the gas-phase oxidative addition WCp2 + HF → WHCp2F / r2SCAN-D4 on a saddle from the learned potential OrbMol-v2 (remark: not checked against measurements; DFT didn't confirm this saddle; strong spin-orbit coupling is left out) / Eel(TS) − ΣE_el(isolated reactants) for the singlet path 20.5 kJ mol⁻¹
Al₂O₃ (amorphous, clean surface), etch step *AlCl + HCl(g) → *AlCl-Cl + H (on 1 Cl) (HCl splitting its H-Cl bond; once the site has reacted with 1 HCl), before the step the site Al has bonds of 1.71, 1.79 and 1.82 (to O) and 2.11 Å (to Cl), 1.11 nm² slab cell / HSE06-D3(BJ)//r2SCAN+rVV10 (remark: not checked against measurements; a lower path may exist; one patch of a glass that a learned potential made; other bonds change too; the product isn't quite the equation's) / reverse barrier 0.76 eV
boron nitride in F4̄3m, interstitial hydrogen atom adjacent to an interstitial hydrogen atom, charge +1, spin 1/2, about C3v symmetry, nucleus: B with 2 H at 1.31 to 1.42 Å and 3 N at 1.50 to 1.51 Å, 1.31 Å from the atom with the most spin / r2SCAN on HSE06 geometries (remark: this charge is never the stable one; in a test radical the isotropic part was over 25% off the all-electron value) / ¹¹B isotropic HFCC 66.1 MHz / b(¹¹B) (A∥ = a + 2b) 27.1 MHz
amorphous SiO₂ with an amorphous HfO₂ overlayer, O atom (bonded to 4 Hf at 2.03 to 2.69 Å; 4.5 Å from the defect's centre; 5.3 Å into the amorphous HfO2 from the interface) at interstitial H (charge -1; 2.9 Å into the amorphous HfO2 from the interface) in a stack / r2SCAN ΔSCF on HSE06 geometries (remark: atoms' shifts narrowly missed their lab check; one small model of the interface; includes a wider rearrangement of the stack) / O 1s binding energy shift with respect to the same atom without the defect -0.57 eV
a-In-Zn-O (cation ratio In:Zn = 1:5), O atom (bonded to 4 Zn; 2.47 Å from the defect) at an O vacancy with one H 2.2 Å away (charge -1; as H on metal; the missing O was bonded to 4 Zn; the metals nearest to the vacant site are Zn at 1.6 Å, Zn at 1.6 Å, Zn at 1.9 Å, Zn at 2.3 Å and Zn at 3.4 Å) / r²SCAN (remark: not checked against measurements; a learned potential made the glass; it may ionize in a larger cell; metals trap two of the electrons, and in HSE06 such forms are almost never as stable as charge +1; without the cell's charged background, about 0.2 eV higher per unit of positive charge; with the core hole its sign may differ) / initial-state O 1s core-level binding energy shift relative to the O average in the defect-free film -0.06 eV / ΔEB(O 1s, initial state) with respect to the same site in the defect-free cell -0.19 eV
Ru(0001) with a quarter monolayer of atomic oxygen adsorbed at hcp hollows in a (2×2) arrangement, S atom (bonded to 2 O, and to 2 Ru of the surface) of intact adsorbed SO2, θ = 0.99 nm⁻² / RPBE ΔSCF on r2SCAN+rVV10 geometries / S 2p3/2 BE (vs. EF, one-point calibration to experiment) 164.84 eV
pristine rutile SnO₂(110), surface O atom (bonded to 2 Sn, and to Hf of the adsorbate; 0.1 Å above the adsorbate-free surface's top heavy atom) beside reacted HfCp(NMe2)3 (split into C9H17HfN2 (on O) and C2H6N (on Sn)), θ = 0.78 nm⁻² / r2SCAN+rVV10 (remark: other products may be lower) / shortest O–Sn bond length 2.12 Å / longest O–Sn bond 2.14 Å / surface–adsorbate O–Hf bond length 2.08 Å
cubic diamond (carbon), substitutional tin dopant adjacent to a substitutional beryllium dopant, charge -1, spin 1/2, about C3v symmetry, nucleus: Sn with 6 C at 1.93 to 2.46 Å and 1 Be at 1.96 Å, part of the defect, 1.96 Å from the atom with the most spin / HSE06 (remark: the isotropic part lacks core polarization) / a_iso(¹¹⁹Sn) -6629 MHz / ¹¹⁹Sn dipolar hyperfine coupling T (A∥ = a_iso + 2T) -376 MHz
trimethylsilylated α-cristobalite SiO₂(101) (2.4 OSiMe3/nm², 2.4 OH/nm²), N atom (in a molecule with no bond to the surface; bonded to N and C) of intact adsorbed benzotriazole, θ = 0.61 nm⁻² / r2SCAN+rVV10 (remark: one of several forms of this termination) / d(N–N) 1.29 Å / nitrogen–carbon bond length 1.37 Å / vertical position with respect to the top non-H surface atom prior to adsorption 0.0 Å
•N≡Ga3 dangling bond with an added H, near the interface of Si₃N₄ on GaN(11̄00), within GaN, 0.8 Å from interface no. 1 / HISS (remark: one site in one model; shallow levels aren't counted; a lower structure may be missing) / charge state stable throughout the band gap of GaN 0.00 e
amorphous Ga-Zn oxide (Ga:Zn = 1:1), Zn atom (bonded to 4 O; 2.44 Å from the defect) at interstitial H (charge +1; as a hydroxyl; nearest metals Ga at 2.3 Å, Zn at 2.4 Å, Zn at 2.5 Å, Ga at 2.7 Å and Ga at 2.8 Å) / HSE06 on r2SCAN geometries (remark: such values missed their lab check; a learned potential made the glass) / C_Q (e²qQ/h) of ⁶⁷Zn 24.0 MHz
pristine (100) face of TiC, ordered monolayer of the amine C8H19N (R-NH2 → RNH2*, R = octyl), 3.57 molecules/nm², 1 per cell / rev-vdW-DF2 (remark: not checked against measurements) / reaction energy per molecule relative to the uncoated surface and gas-phase molecules (negative = favorable) -1.47 eV / grafting energy per unit area from the vapour onto the ungrafted surface (negative = favourable) -5.2 eV/nm² / WF of the uncoated surface 4.68 eV
bare Cu(110), C atom (in C2H6N; bonded to 3 H and N; one of 2 alike) of the adsorbed product of the step SiMe3(NMe2) → SiMe3* + NMe2*, coverage 0.93 per nm² / RPBE ΔSCF on r2SCAN+rVV10 geometries (remark: not checked against measurements; the product may have lower forms) / core-level C 1s binding-energy shift (relative to C bonded to 3 H and N in gaseous SiMe3(NMe2), after adding the adsorbate-free surface's work function) -1.91 eV
polar orthorhombic (Pca21) HfO2 with La on 6.25% of the cation sites and compensating vacancies on 1.56% of the O sites, (111) film at -2% biaxial strain, one quasi-random Hf30La2O63 cell, uniform polarization reversal with the polar and spacer layers swapping roles / r²SCAN (remark: not checked against measurements) / barrier height for polarization switching 63.9 meV per formula unit / ΔE(reversed − initial), same dopant site occupancy 33.2 meV per formula unit / ferroelectric polarization Ps along c, half of the total reversal 2P_s 49.5 μC/cm²
ruthenium monoaluminide in Pm3̄m, kink in the [11̄1]-oriented step on the (110) surface, unreconstructed vicinal (10 7 2̄) surface, kink spacing 12.0 Å, terrace width 8.9 Å, kink with 0.5 extra Al atoms relative to bulk and terraces / PBEsol (remark: not checked against measurements; not converged with the slab's thickness or the k-mesh; negative in at least one functional, perhaps from numerical error or the kinks' interaction; may include a rearrangement that the flat terrace's cell can't make; depends on the convention for the step's length, here its perpendicular projection) / kink formation energy with chemical potentials halfway between the elemental limits -454 meV
adsorbed bismuth cluster of 5 atoms on single-layer WS₂, lowest-energy geometry found, no chemical reaction with the support / r2SCAN+rVV10 (remark: this method missed its lab check) / average adatom–adatom binding energy per atom of the cluster, isolated-adatom reference (positive = attractive) 1.73 eV / E_(N−1) + E1 − EN (adsorbed clusters and isolated adatom) 1.25 eV / mean adsorption energy per atom relative to free atoms (positive = exothermic) 2.01 eV / reaction energy for dissociation into adsorbed fragments of 3 and 2 atoms 2.35 eV